DFT results

[optB88-vdW//rev-vdW-DF2] the reaction CH3NC(CH3)NCH2* → CH3NC(CH3)NCH* + H* on Ru(10-11) (remark: the same calculation in rev-vdW-DF2 missed its lab check): ETS − EIS, with the adsorbed reactant as initial state = 0.27 eV, apparent activation barrier, referenced to the gas-phase reactant = -3.41 eV
[r2SCAN on r2SCAN+rVV10 geometries] a free-standing (101) film of 8 cation layers cut from polar orthorhombic (Pca21) Hf0.5Zr0.5O2, polar axis c, Hf and Zr in alternate planes, with 2 H2O taken up on each face and 1 × (H⁺ taken off on the positive face and H⁺ added on the negative face) per 37 Å² cell (remark: not checked against measurements; sensitive to the arrangement of H): electron potential energy in vacuum outside the positive polar surface minus that outside the negative one = 1.27 eV
[transition-state theory on optB88-vdW//r2SCAN+rVV10] a-Al2O3 with a surface OH coverage of 7.2 per nm², reaction O-H* + WCl5 → O-WCl4* + HCl at a full inhibitor layer of bis(dimethylamino)dimethylsilane (bound by SiMe2(NMe2)2 + H* → SiC4H12N* + C2H7N; 1.8 per nm²), less one molecule per cell,, 1.11 nm² periodic slab, gas held at 10 Pa (remark: not checked against measurements; one patch of a glass that a learned potential made; the slab has a lower form; with estimated vibrations): lg(r_net / s⁻¹) per site, competing pathways excluded, T = 250 °C = 4.1, lg(r_net / s⁻¹) per site, competing pathways excluded, T = 400 °C = 4.0, lg(r_net / s⁻¹) per site, competing pathways excluded, T = 550 °C = 4.0
[r2SCAN + harmonic transition-state theory] unsaturated bond on a Si atom bonded to three C atoms, close to the interface of Al2O3 on 4H-SiC(0001), 0.9 Å into the 4H-SiC from interface 1, the Si face, (0001), of 4H-SiC against Al2O3, total charge +1, reaction: among the atoms of Si-H + H in a bond of the channel, a step that breaks C-H, Si-H and Al-O and forms O-H (remark: one path at one site in one model; a more direct path may be much lower; only H's modes are counted; no tunnelling; not checked against measurements): deuterium kinetic isotope effect (kH/kD) on the forward rate constant at 125 °C = 2.6, deuterium kinetic isotope effect (kH/kD) on the forward rate constant at 400 °C = 1.9, reverse-rate isotope ratio, H over D, at T = 125 °C = 3.8, reverse-rate isotope ratio, H over D, at T = 400 °C = 2.3